Calculated properties

Q: What does r²SCAN+rVV10 give for the band of the bend of SiH bonded to three Si (the lower in wavenumber of 2 such; 7 modes per cell) at the reacting site after the step Si-H* + Ir(acac)3 → Si-Ir(acac)2* + Hacac on H-terminated Si(100)-(2×1) (one H per dimer atom) (1.2 nm² supercell) (remark: not checked against measurements; the product may have lower forms)?
A: The I_IR per cell (E ⊥ surface) is 0.6 km/mol.

Q: What does r²SCAN+rVV10 give for the band of the bend of CH bonded to two C and Ru (mixed with the C-C stretch of CH bonded to two C and Ru; the 3rd highest in wavenumber of 5 such; 2 modes per cell) at the reacting site before the step O-Ru(C5H5)* + H2O + H2O → O-Ru(OH)* + CpH + H2O (earlier: RuCp2 binds at O-H and loses Cp as CpH) on (101)-oriented alpha-cristobalite SiO2 with 4.9 Q3 Si-OH surface sites per nm² (1.6 nm² supercell) (remark: not checked against measurements)?
A: The I_IR per cell (E ⊥ surface) is 4.1 km/mol.

Task: estimate the DFT (PBEsol) result for the band of the Si-N stretch of NH2 bonded to Si (mixed with the motion of the slab's own bonds; 4 modes per cell) at the reacting site before the step N-H* + Hf(MeCp)2Me(OMe) → N-Hf(MeCp)2(OMe)* + CH4 on β-Si3N4(0001) with 6.0 NH2 and 6.0 NH per nm² (1.5 nm² cell) (remark: not checked against measurements; rough, from few k-points).
Answer: sum of the two in-plane components of the infrared intensity per cell 410 km/mol